We ran ωB97X-D3(BJ) on MoO2F2 + HCl → MoO(OH)ClF2 (addition, gas phase) and found that its charge on the molybdenum centre in the product by Hirshfeld partitioning is 1.02 e.
We ran ωB97X-D3(BJ) on the gas-phase oxidative addition MoCp2 + SiH2Cl2 → Mo(SiH2Cl)Cp2Cl and found that its charge on the molybdenum centre in the product by Hirshfeld partitioning is 0.38 e.
We ran ωB97X-D3(BJ) on the addition reaction MoOF$_{4}$ + NH$_{3}$ → Mo(NH$_{2}$)(OH)F$_{4}$ in the gas phase and found that its charge on the molybdenum centre in the product by Hirshfeld partitioning is 1.05 e.
We ran ωB97X-D3(BJ) on the gas-phase reaction MoOF4 + SiH3NHSiH3 → Mo(N(SiH3)2)(OH)F4 (second reactant: a molecular model of an imide bridge; surface modeled: silicon nitride) and found that its charge on the molybdenum centre in the product by Hirshfeld partitioning is 1.05 e.